{"formula": "Mg11Zn4TiS16", "sg": "Fmm2", "xc": "r²SCAN", "shear elastic modulus [GPa]": 53, "Young's modulus E [GPa]": 130}
{"formula": "LiZn2AlS4", "sg": "Pc", "xc": "r2SCAN+rVV10", "volume [A^3/atom]": 19}
{"formula": "SnRu4Hf2Si", "sg": "P4/mmm", "xc": "r²SCAN", "net spin moment [μ_B/atom]": 0.0}
{"formula": "MgPt3", "sg": "P63/mmc", "xc": "r²SCAN", "bulk elastic modulus [GPa]": 202}
{"formula": "Cd2SiSeF6", "sg": "I-42d", "case": "(100) surface", "xc": "r²SCAN", "remark": "perhaps lowered by a distortion", "specific surface energy [J/m²]": 0.4}
{"formula": "Sr3BaN2Br2", "sg": "R-3m", "xc": "r²SCAN", "volume [A^3/atom]": 26}
{"formula": "GeSe", "sg": "R-3m", "xc": "r2SCAN+D4", "net spin moment [μ_B/atom]": 0.0}
{"formula": "Au2Mo2Nb", "sg": "I4/mmm", "xc": "vdW-DF-cx", "density [g/cm^3]": 13.74, "E_hull (compound itself excluded from the hull) [meV per atom]": 197, "Fermi-level density of states [per eV per atom]": 0.80}
{"formula": "YHf2", "sg": "P6/mmm", "case": "(10-11) surface", "xc": "r²SCAN", "specific surface energy [J/m²]": 1.6}
{"formula": "(001) IrAsSe surface", "sg": "Pca21", "xc": "r2SCAN+rVV10", "remark": "may be polar", "specific surface energy [J/m²]": 1.6}
{"formula": "Au4Ge3P5", "sg": "Pc", "xc": "r²SCAN", "volume [A^3/atom]": 20}
{"formula": "(100) Sn2InCuPt2Ti3 surface", "sg": "Imm2", "xc": "r²SCAN", "specific surface energy [J/m²]": 1.8}
{"formula": "AlNbCl8", "sg": "Immm", "xc": "r2SCAN+rVV10", "net spin moment [μ_B/atom]": 0.0}
{"formula": "Bi25RhMg24Li2Na26", "sg": "P2", "xc": "r2SCAN+rVV10", "bulk elastic modulus [GPa]": 27}
{"formula": "Sr3B2N4", "sg": "Pm-3m", "xc": "r²SCAN", "E_f [eV atom⁻¹]": -1.3}
{"formula": "Sc6Ti10C15", "sg": "Im-3m", "case": "interstitial H", "xc": "r²SCAN", "H binding energy (one added atom) [eV]": 1.52, "ΔV on adding one H atom [Å3]": -0.6, "difference in total cell magnetic moment (with minus without one interstitial H atom) [Bohr magnetons]": -0.93}
{"formula": "InGaN2", "sg": "P-4m2", "case": "temperature: 300, doping: 20", "xc": "r²SCAN", "n-type power factor anisotropy at 300 K (best-axis peak over worst-axis value at the same doping)": 57.2, "p-type Fermi surface complexity factor N_v*K* at 10²⁰ cm⁻³ and 300 K": 1.1, "p-type PF_best/PF_worst at 300 K and the optimal doping for the best axis": 33.5, "two-signed Seebeck coefficient at 300 K [μV K⁻¹]": -215}
{"formula": "Hg2Ta2O7", "sg": "Fd-3m", "xc": "HSE06", "calculated smallest valence-to-conduction band separation at the same k-point [eV]": 2.74}
{"formula": "Al3VZr2", "sg": "R-3m", "xc": "PBEsol", "net spin moment [μ_B/atom]": 0.0}
{"formula": "14H-SiC", "sg": "P3m1", "experimental value": "SiC (α, P63mc): hole mass = 1 m_e (weighted average)", "xc": "r2SCAN, averaged at 300 K, over all directions", "average hole effective mass [mₑ]": 1.47}
{"formula": "RuCo2O6", "sg": "R-3", "xc": "r2SCAN+rVV10", "bulk elastic modulus [GPa]": 82}
{"formula": "Hg2WMoO8", "sg": "Pc", "xc": "r²SCAN", "E_f [eV atom⁻¹]": -1.6}
{"formula": "(001) BiTh2 surface", "sg": "I4/mmm", "xc": "r2SCAN+rVV10", "work function Φ [eV]": 2.9}
{"formula": "(30-31) In3Ni2Sr surface", "sg": "P6/mmm", "case": "no spin", "xc": "r²SCAN", "specific surface energy [J/m²]": 0.8}